Simulation summary

loss of Cl⁻ from InCl2 on gas-phase electron attachment to leave neutral InCl by PBE0-D3(BJ)//ωB97X-D3(BJ) (remark: not checked against measurements) => thermochemical onset at 0 K -1.60 eV
dissociative ionization of gaseous GaH3(C2H4) into GaH2(C2H4) + H⁺ + 2 e⁻ by electron impact by CCSD(T)//ωB97X-D3(BJ) (remark: not checked against measurements) => thermochemical onset at 0 K 16.62 eV
SnCl2(OSiH3)⁻ + Cl dissociation channel of electron attachment to an isolated SnCl3(OSiH3) molecule by B2GP-PLYP-D3(BJ)//ωB97X-D3(BJ) (remark: not checked against measurements) => thermochemical onset at 0 K -0.54 eV
the gas-phase ion-pair formation e⁻ + Nb(O)Me → NbMe⁺ + O⁻ + e⁻ by r2SCAN-D4//ωB97X-D3(BJ) (remark: not checked against measurements) => thermochemical onset at 0 K 12.92 eV
the gas-phase dissociative ionization e⁻ + CHF2CF2 → CHF2CF⁺ + F + 2 e⁻, parent molecule: 1,1,2,2-tetrafluoroethyl radical by CCSD(T)//ωB97X-D3(BJ) (remark: not checked against measurements) => thermochemical onset at 0 K 14.79 eV
gas-phase dissociative electron attachment e⁻ + TiCpF3 → TiF3 + Cp⁻ by PBE0-D3(BJ)//ωB97X-D3(BJ) (remark: not checked against measurements) => thermochemical onset at 0 K 1.32 eV
the gas-phase dissociative ionization e⁻ + InH2(SiMe3) → InH(SiMe3) + H⁺ + 2 e⁻ by PBE0-D3(BJ)//ωB97X-D3(BJ) (remark: not checked against measurements) => thermochemical onset at 0 K 16.46 eV
the gas-phase dissociative electron attachment e⁻ + CH2FCHF → CH2FCH⁻ (as loosely held pieces) + F, parent molecule: 1,2-difluoroethyl radical by PBE0-D3(BJ)//ωB97X-D3(BJ) (remark: not checked against measurements) => thermochemical onset at 0 K 3.26 eV
the gas-phase dissociative electron attachment e⁻ + Rh(CO)(CNMe) → Rh(CO) + CNMe⁻ (as loosely held pieces), CNMe: methyl isocyanide by ωB97M-V//ωB97X-D3(BJ) (remark: not checked against measurements) => thermochemical onset at 0 K 1.89 eV
TaHCl⁻ + H dissociation channel of electron attachment to an isolated TaH2Cl molecule by B2GP-PLYP-D3(BJ)//ωB97X-D3(BJ) (remark: not checked against measurements; a ground state's spin is unsure) => thermochemical onset at 0 K 1.80 eV
gas-phase dissociative electron attachment e⁻ + AlMe(SMe) → Al(SMe) + CH3⁻ by ωB97M-V//ωB97X-D3(BJ) (remark: not checked against measurements) => thermochemical onset at 0 K 1.55 eV
the gas-phase dissociative electron attachment e⁻ + Ti(OMe)3(SMe) → Ti(OMe)3 + SMe⁻ by B2GP-PLYP-D3(BJ)//ωB97X-D3(BJ) (remark: not checked against measurements) => thermochemical onset at 0 K 1.31 eV
loss of F⁻ from PtOF on gas-phase electron attachment to leave neutral PtO by PBE0-D3(BJ)//ωB97X-D3(BJ) (remark: not checked against measurements; a ground state's spin is unsure) => thermochemical onset at 0 K 0.68 eV
gas-phase ion-pair formation e⁻ + InBr3(NCMe) → InBr2(NCMe)⁺ + Br⁻ + e⁻, NCMe: acetonitrile by ωB97M-V//ωB97X-D3(BJ) (remark: not checked against measurements) => thermochemical onset at 0 K 6.63 eV
gas-phase dissociative ionization e⁻ + nPrSH → CH2CH2SH + CH3⁺ + 2 e⁻, parent molecule: 1-propanethiol by B2GP-PLYP-D3(BJ)//ωB97X-D3(BJ) (remark: not checked against measurements) => thermochemical onset at 0 K 13.42 eV
the gas-phase dissociative electron attachment e⁻ + PCl2 → PCl⁻ + Cl by PBE0-D3(BJ)//ωB97X-D3(BJ) (remark: not checked against measurements) => thermochemical onset at 0 K 2.29 eV